Calculated properties

## SnSSe in C2/m, 2D sheet, 2 layers
revPBE+D3(BJ) results
ionization energy: 6.01 eV

## ZrO2 in P42/nmc, (100) surface, 9.0 Å film
PBE0@PBE results
ionization energy: 6.65 eV

## Ge2SiN4 in P21/m, (010) surface, 6.0 Å film
HSE06@PBE results
ionization energy: 7.06 eV

## CsCl, slab model of the (110) surface, about 14 Å thick, with Br for the outermost Cl
DFT (PBEsol) results
ionization energy: 5.27 eV